DFT (LDA) gives Ba_Ca (18-fold site) in intermetallic Ca₃Mg₇In₄ in P1̄, #2 (1 in 6) a density of states within about 0.4 eV of the Fermi energy of 0.513 states/eV per atom. DFT (LDA) gives a neutral Sc vacancy (next to 1 Sb and 5 Te) in Sc4SbTe3 in Cmmm (32-atom cell) a density of states within about 0.4 eV of the Fermi energy of 0.619 states/eV per atom. HSE06+D3(BJ) gives V_Hf⁰ (site 2 of 2) in hafnium zirconium niobium sulfide (Hf₂Zr₂NbS₁₀) in P3m1, #156 (45-atom cell) (remark: doubtful: the cells may differ in a second way, such as a distortion that only some of them made, so their differences needn't come from the stated change) a density of states within about 0.4 eV of the Fermi energy of 0.047 states/eV per atom. DFT (r2SCAN) gives Ca9In3N2 in P-3m1 a density of states within about 0.4 eV of the Fermi energy of 0.696 states/eV per atom.